Compound, Functional, Remark, Em of the substitutional Re–Ru vacancy pair along [11̄00] [eV], Em of the substitutional Re–Ru vacancy pair along [112̄3̄] [eV]
Re grain-boundary diffusion in the (112̄2)[11̄00] symmetric tilt GB of HCP Ru, RPBE, the same calculation in r2SCAN missed its lab check, 2.05, 1.17